Crystal; Symmetry; Case; Functional; Remark; Result
alpha-Al2O3; -; W substituting for Al (W_Al), N↑ − N↓ equivalent to 2 μB at q = +1 and 3 μB at q = 0; r²SCAN; "a lower state was found; such energies were too low in their lab check"; "Eem for electron capture at q = +1 (vertical, if radiative) 2.50 eV; vertical optical transition energy for electron ionization at q = 0 4.65 eV; vertical emission energy for radiative capture of a hole by the defect in charge state 0 2.50 eV; Franck-Condon photoionization energy for hole release from charge +1 4.65 eV"
reaction Rh(acac)(cod)* + O* → Rh(acac)* + cyclo[CH(O)CH2CH2CHCHCH2CH2CH]* on Rh(211); -; acac: acetylacetonate, cod: 1,5-cyclooctadiene; optB88-vdW//rev-vdW-DF2; "the same calculation in rev-vdW-DF2 missed its lab check; the barrier may be far too high, as the path may not begin at the reactant's lowest pose; only an estimate, as no saddle converged"; reaction barrier referenced to the separately adsorbed reactants 1.85 eV
otherwise H-terminated Si(001)-(2×1); -; "reaction Ge2H5* + H* → GeH2* + GeH4(g) (elimination from an adsorbed fragment; the group's GeH3 leaves with the other site's H, and its Ge atom bonds to that site) at the two atoms of one dimer (Ge-Ge2H5 and Ge-H), 2.36 nm² supercell"; HSE06-D3(BJ)//r²SCAN+rVV10 with a CCSD(T) cluster correction; "not checked against measurements; other bonds change too"; Eb,rev (largest rise from a minimum to a transition state) 1.31 eV
GaSb; F-43m, No. 216; Ga primary knock-on atom (PKA), one 7.57 eV recoil event along [0.27 -0.77 1] in a 144-atom cell at 0 K, 4-fold coordinated by Sb, launched 48° from the vector to a bonded neighbour, initial line of flight passing 1.1 Å from the Ga atom 4.2 Å ahead; r²SCAN molecular dynamics; -; "E_kin of the PKA at 5.19 fs 7.37 eV; E_kin of the PKA at 7.68 fs 7.16 eV; E_kin of the PKA at 12.78 fs 6.56 eV; E_kin of the PKA at 18.13 fs 5.83 eV; E_kin of the PKA at 26.81 fs 4.88 eV; E_kin of the PKA at 39.38 fs 4.32 eV"
[BaBr(H2O)7]⁺ in aqueous solution; -; distorted dodecahedral, singlet; ωB97M-V/SMD//B3LYP-D4 with no outer waters; -; "Ba–Br Wiberg bond index 0.07; Wiberg index of the barium–water bond 0.04"
molecular O2 trapped interstitially in an amorphous In/Ga/Zn oxide, In:Ga:Zn = 1:1:2; -; n-type limit with EF at the CBM, vs. O2 gas; HSE; "a learned potential made the glass; not checked against measurements, and a related check on crystals missed; without dispersion"; "formation energy SD over void-adjacent sites (net charge -1) 0.49 eV; formation energy SD over void-adjacent sites (net charge -2) 0.60 eV"
layered hexagonal phase of AlN containing zinc at 8.33% and titanium at 8.33% of the cation sites, constrained to stay flat; -; film constrained in plane to the (0001) net of the wurtzite phase, equibiaxial strain +1%, alloy modeled by one Al40Zn4Ti4N48 SQS; GGA-PBEsol; not checked against measurements; energy relative to the wurtzite film 251.2 meV per formula unit
thermal ALD of MoSi2 on Mo/Si-terminated tetragonal MoSi2(110) from Mo(N(CH3)2)4, then SiH4; -; doses: 10 Pa for 2 s then 100 Pa for 10 s, with 5 s purges; a mean-field microkinetic model on rev-vdW-DF2 (worse than guessing on published processes); "this model missed its lab check; growth from the precursor alone may be false; the model has no sink for the precursor's carbon, so any that stays limits growth; saturation is unsure, as dense layers rebuild the surface; no growth of MoSi2, with solid SiC favoured; that may be false, as this functional puts deposition too far uphill"; "net growth per cycle (GPC) of Mo at 100 °C 0.00 atoms/nm²; net growth per cycle (GPC) of Si at 100 °C 0.00 atoms/nm²; net growth per cycle (GPC) of Mo at 200 °C 0.086 atoms/nm²; net growth per cycle (GPC) of Si at 200 °C 0.17 atoms/nm²"
a-Ga-Zn-O (cation ratio Ga:Zn = 2:1); -; "Ga atom (bonded to 4 O; 3.51 Å from the defect) at an O vacancy holding two H (charge 0; as two H on metals; the missing O was bonded to 2 Ga and 2 Zn; nearest metals Zn at 1.7 Å, Ga at 2.0 Å, Ga at 2.2 Å, Zn at 2.4 Å and Zn at 3.5 Å)"; HSE06 on r²SCAN geometries; "such values missed their lab check; a learned potential made the glass"; C_Q(⁷¹Ga) -12.6 MHz
wurtzite AlN; P63mc; Ge on Al's site next to Y on Al's site, charge +1, atom: Ge with 4 N at 1.84 to 1.89 Å, part of the defect; HSE06 ΔSCF on r²SCAN geometries; such values missed their lab check; ΔEB(Ge 2p) relative to Ge_Al (q = +1) -0.09 eV
HCl-mediated Ta–O bond scission in the Ta2O5 model cluster TaO(OH)2-OTaO(OH)2 in water; -; pathway with the new ligand coordinating to the metal first, 3 additional explicit waters, preformed etchant complex at 1 mol/L; ωB97M-V/SMD//B3LYP-D4; "this method missed its lab check; rough, as its top isn't a saddle; the metal has fewer neighbors than in many solids, so may react far more easily than its film; the metal may hold too few waters; ωB97M-V's barriers on metals are below measured ones; forms with a further bridge, which can be much lower, were left out"; "Δ‡G at 25 °C (greatest increase from the reactants or any preceding local minimum, counting those off the path) 64.0 kJ mol⁻¹; log10 of the Eyring rate constant per bond (s⁻¹) at 25 °C and 1 M preassociated etchant 1.6"
amorphous In-Ga-Zn oxide (In:Ga:Zn = 10:1:1); -; "In atom (neighbours O at 2.10, 2.18, 2.21, 2.25 and 2.43 Å; H at 1.83 Å; nearest metal Zn at 3.14 Å; 1.83 Å from the defect) at an O vacancy holding two H (charge 0; as two H on metals; the missing O was bonded to 2 Ga and 1 Zn; nearest metals Ga at 1.6 Å, Ga at 2.1 Å, Zn at 2.1 Å, Ga at 3.2 Å and In at 3.5 Å)"; LAK on r²SCAN geometries; "such values missed their lab check, which had only other elements; a learned potential made the glass; includes a lasting rearrangement of the glass"; "¹¹⁵In quadrupole coupling C_Q (eQV_zz/h) 151 MHz; EFG asymmetry parameter η 0.65"